Calculated properties

Calculations on the Ti_Hf-F_O complex in monoclinic HfO2 (charge -1, spin 1, on the O site with 3 Hf at a mean 2.08 Å, about C1 symmetry, nucleus: Ti with 6 O at 2.13 to 2.34 Å and 1 F at 2.22 Å, part of the defect and with the most spin) with DD-PBE0 on HSE06 geometries (remark: not checked against measurements) yield a quadrupole coupling eQVzz/h of ⁴⁷Ti of 18.7 MHz.
Calculations on a Ta_Ti center in rutile (TiO2) (charge 0, spin 1/2, about C2v symmetry, nucleus: Ti with 6 O at 2.00 to 2.03 Å, with the most spin) with DD-PBE0 on HSE06 geometries (remark: not checked against measurements; the defect's images may have set the spin's place) yield a quadrupole coupling eQVzz/h of ⁴⁷Ti of 24.7 MHz.